| crystal | space group | method | result |
|---|---|---|---|
| ordered FeGa₀.₂Al₀.₈ | #123 | DFT-r2SCAN | ratio of the second-greatest to the greatest of the three principal plasma energies 1; share of sunlight that a flat surface absorbs 45 %; transmittance of daylight through a film 10 nm thick 21.4 %; plasmonic quality −ε1/ε2 at 555 nm 0.00; reflectance at 555 nm 53 %; contrast of the reflectance between polarisations at 555 nm 9 points |
| Fe3Co7 | P4/mmm | r2SCAN+rVV10 | ratio of the second-greatest to the greatest of the three principal plasma energies 1; share of sunlight that a flat surface absorbs 34 %; transmittance of daylight through a film 10 nm thick 28 %; plasmonic quality −ε1/ε2 at 633 nm 0.10; reflectance at 633 nm 51 %; contrast of the reflectance between polarisations at 633 nm 0 points |